Simulation summary

Ca₂SrSbN (P4/mmm, No. 123), electron transport by r2SCAN + SOC (remark: The undoped crystal's own electrons and holes change the coefficient by 10 μV/K or more up to 10¹⁸ per cm³ at 600 K and up to 10¹⁹ at 900 K, and the second set's often at heavier doping and lower temperature too. Those values hang on the gap, and on giving electrons and holes the same relaxation time. r2SCAN usually makes a gap too narrow. HSE06 gives these bands a gap of 0.87 eV) → Seebeck coefficient at 300 K and a carrier concentration of 1e+18 cm⁻³ -401 μV/K, Seebeck coefficient at 300 K and a carrier concentration of 1e+19 cm⁻³ -212 μV/K, Seebeck coefficient at 300 K and a carrier concentration of 1e+20 cm⁻³ -71 μV/K
triclinic bismuth niobate, mobile holes (h⁺) by HSE06 + SOC → Seebeck coefficient at 300 K and a carrier concentration of 1e+18 cm⁻³ 599 μV/K, Seebeck coefficient at 300 K and a carrier concentration of 1e+19 cm⁻³ 401 μV/K, Seebeck coefficient at 300 K and a carrier concentration of 1e+20 cm⁻³ 204 μV/K, Seebeck coefficient at 300 K and a carrier concentration of 1e+21 cm⁻³ 38 μV/K
barium orthoborate (Ba₃(BO₃)₂) (R-3c, No. 167), mobile holes (h⁺) by r2SCAN + SOC (remark: The holes are so heavy that they may hop rather than move in bands, which the calculation assumes) → Seebeck coefficient at 300 K and a carrier concentration of 1e+18 cm⁻³ 872 μV/K, Seebeck coefficient at 300 K and a carrier concentration of 1e+19 cm⁻³ 673 μV/K, Seebeck coefficient at 300 K and a carrier concentration of 1e+20 cm⁻³ 475 μV/K, Seebeck coefficient at 300 K and a carrier concentration of 1e+21 cm⁻³ 280 μV/K
RhYSr₃O₆ (R-3c, No. 167), mobile holes (h⁺) by r2SCAN + SOC (remark: The holes are so heavy that they may hop rather than move in bands, which the calculation assumes) → Seebeck coefficient at 300 K and a carrier concentration of 1e+18 cm⁻³ 768 μV/K, Seebeck coefficient at 300 K and a carrier concentration of 1e+19 cm⁻³ 570 μV/K, Seebeck coefficient at 300 K and a carrier concentration of 1e+20 cm⁻³ 372 μV/K, Seebeck coefficient at 300 K and a carrier concentration of 1e+21 cm⁻³ 176 μV/K
eta-Ni₃Ti (P6₃/mmc, No. 194), electron transport by HSE06 + SOC → Seebeck coefficient at 300 K and a carrier concentration of 1e+18 cm⁻³ 11 μV/K, Seebeck coefficient at 300 K and a carrier concentration of 1e+19 cm⁻³ 11 μV/K, Seebeck coefficient at 300 K and a carrier concentration of 1e+20 cm⁻³ 11 μV/K, Seebeck coefficient at 300 K and a carrier concentration of 1e+21 cm⁻³ 6 μV/K
YbClF (P4/nmm, No. 129), electron transport by r2SCAN + SOC (remark: The undoped crystal's own electrons and holes change the coefficient by 10 μV/K or more up to 10¹⁹ per cm³ at 600 K and up to 10²⁰ at 900 K, and the second set's often at heavier doping and lower temperature too. Those values hang on the gap, and on giving electrons and holes the same relaxation time. r2SCAN usually makes a gap too narrow. HSE06 gives these bands a gap of 2.61 eV) → Seebeck coefficient at 300 K and a carrier concentration of 1e+18 cm⁻³ -459 μV/K, Seebeck coefficient at 300 K and a carrier concentration of 1e+19 cm⁻³ -264 μV/K, Seebeck coefficient at 300 K and a carrier concentration of 1e+20 cm⁻³ -98 μV/K, Seebeck coefficient at 300 K and a carrier concentration of 1e+21 cm⁻³ -28 μV/K
ordered HfSe₀.₅S₁.₅ (P-3m1, No. 164), mobile holes (h⁺) by HSE06 + SOC → Seebeck coefficient at 300 K and a carrier concentration of 1e+18 cm⁻³ 560 μV/K, Seebeck coefficient at 300 K and a carrier concentration of 1e+19 cm⁻³ 363 μV/K, Seebeck coefficient at 300 K and a carrier concentration of 1e+20 cm⁻³ 178 μV/K, Seebeck coefficient at 300 K and a carrier concentration of 1e+21 cm⁻³ 43 μV/K
TiCaSi₂O₇ (C2, No. 5), electron transport by r2SCAN + SOC (remark: The electrons are so heavy that they may hop rather than move in bands, which the calculation assumes) → Seebeck coefficient at 300 K and a carrier concentration of 1e+18 cm⁻³ -768 μV/K, Seebeck coefficient at 300 K and a carrier concentration of 1e+19 cm⁻³ -570 μV/K, Seebeck coefficient at 300 K and a carrier concentration of 1e+20 cm⁻³ -372 μV/K, Seebeck coefficient at 300 K and a carrier concentration of 1e+21 cm⁻³ -179 μV/K
ordered MgSe₀.₇₅S₀.₂₅ (R3m, No. 160), electron transport by HSE06 + SOC → Seebeck coefficient at 300 K and a carrier concentration of 1e+18 cm⁻³ -303 μV/K, Seebeck coefficient at 300 K and a carrier concentration of 1e+19 cm⁻³ -127 μV/K, Seebeck coefficient at 300 K and a carrier concentration of 1e+20 cm⁻³ -34 μV/K
Ag₂Y₂Te₃Se (Cm, No. 8), mobile holes (h⁺) by r2SCAN + SOC (remark: The undoped crystal's own electrons and holes change the coefficient by 10 μV/K or more up to 10¹⁸ per cm³ at 900 K, and the second set's often at heavier doping and lower temperature too. Those values hang on the gap, and on giving electrons and holes the same relaxation time. r2SCAN usually makes a gap too narrow. HSE06 gives these bands a gap of 1.23 eV) → Seebeck coefficient at 300 K and a carrier concentration of 1e+18 cm⁻³ 371 μV/K, Seebeck coefficient at 300 K and a carrier concentration of 1e+19 cm⁻³ 185 μV/K, Seebeck coefficient at 300 K and a carrier concentration of 1e+20 cm⁻³ 61 μV/K, Seebeck coefficient at 300 K and a carrier concentration of 1e+21 cm⁻³ 38 μV/K
Al₂Cs₂Si₃O₁₀ (Fdd2, No. 43), electron transport by HSE06 + SOC → Seebeck coefficient at 300 K and a carrier concentration of 1e+18 cm⁻³ -391 μV/K, Seebeck coefficient at 300 K and a carrier concentration of 1e+19 cm⁻³ -201 μV/K, Seebeck coefficient at 300 K and a carrier concentration of 1e+20 cm⁻³ -62 μV/K
Au₂BaSiSe₃S (P1, No. 1), electron transport by r2SCAN + SOC → Seebeck coefficient at 300 K and a carrier concentration of 1e+18 cm⁻³ -339 μV/K, Seebeck coefficient at 300 K and a carrier concentration of 1e+19 cm⁻³ -156 μV/K, Seebeck coefficient at 300 K and a carrier concentration of 1e+20 cm⁻³ -46 μV/K